First-principles data

## α-cristobalite SiO₂(101) surface with 4.9 single silanol groups per nm², gain peak (mostly the O-H stretch of weakly hydrogen-bonded OH bonded to Si) in the infrared difference spectrum (after less before, reacting groups only, field normal to the surface, 20 cm-1 line width) of the step O-Mo(NMe2)3* → O-MoH(NMe2)2* + MeN=CH2 (earlier: Mo(NMe2)4 binds at O-H and loses NMe2 as HNMe2), 1.6 nm² surface cell
r2SCAN+rVV10 results
remark: not checked against measurements; the product may have lower forms
infrared intensity gained (per cell, as that of one line of the same height): 170 km/mol

## adsorbate-free Ge(100) with tilted dimers in a p(2×2) arrangement, gain peak (mostly the umbrella of CH3 bonded to Si) in the infrared difference spectrum (after less before, reacting groups only, field normal to the surface, 20 cm-1 line width) of the step SiMe3(NMe2) → SiMe3* + NMe2*, 1.3 nm² surface cell
r2SCAN+rVV10 results
remark: not checked against measurements; the product may have lower forms
infrared intensity gained (per cell, as that of one line of the same height): 5.9 km/mol

## bare Ru(0001), gain peak (mostly the umbrella of CH3 bonded to three Ru) in the infrared difference spectrum (after less before, reacting groups only, field normal to the surface, 20 cm-1 line width) of the step SiMe3* → SiMe2* + Me* (earlier: SiMe3(NMe2) dissociates at its bond to NMe2), 1.0 nm² cell
r2SCAN+rVV10 results
remark: not checked against measurements; the product may have lower forms
infrared intensity gained (per cell, as that of one line of the same height): 8.5 km/mol